First-principles data

Al4NP2Bi (Pmm2), using the Ga4NP2Bi cell parameters
functional: PBEsol
DOS near EF (about ±0.2 eV): 0.296 states/eV per atom

Al4P3As (R-3m)
functional: LDA
DOS near EF (about ±0.2 eV): 0.302 states/eV per atom

AlInSc4 (P-6m2), shear strain of +4.5% between the [0001] and [1-100] directions
functional: BEEF-vdW
DOS near EF (about ±0.2 eV): 1.395 states/eV per atom
E(ε) − E(0): 6.223 meV atom⁻¹
shear stress τ: 1.982 GPa

ZrNaS2 (R-3m)
functional: HSE06
DOS near EF (about ±0.2 eV): 0.313 states/eV per atom
⟨vF⟩: 6.431 10⁵ m/s

Si4GeSn3 (Cmm2), under biaxial strain of +1.5% in the (001) plane
functional: v2-sregTM
DOS near EF (about ±0.2 eV): 0.021 states/eV per atom

SrRuIrSe6 (P312)
functional: PBEsol+SOC
DOS near EF (about ±0.2 eV): 0.474 states/eV per atom

CuSiP2 (P-4m2)
functional: r2SCAN-L
DOS near EF (about ±0.2 eV): 0.359 states/eV per atom
⟨vF⟩: 4.574 10⁵ m/s

Ni6TiZr (Cmmm)
functional: LDA
DOS near EF (about ±0.2 eV): 0.712 states/eV per atom

In (P63/mmc), started as P63/mmc
functional: HSE06
remark: doubtful: the k-mesh, or the interpolation on it, may be too coarse
DOS near EF (about ±0.2 eV): 0.388 states/eV per atom

vulcanite CuTe (Pmmn), +1.5% biaxial strain in the (001) plane
functional: rVV10
remark: doubtful
DOS near EF (about ±0.2 eV): 0.436 states/eV per atom
⟨vF⟩: 6.116 10⁵ m/s

SnNbS2Se2 (P-6m2), under 1 GPa
functional: r2SCAN+D3(BJ)
DOS near EF (about ±0.2 eV): 0.590 states/eV per atom

CaVB4 (P6/mmm)
functional: optB88-vdW
DOS near EF (about ±0.2 eV): 0.409 states/eV per atom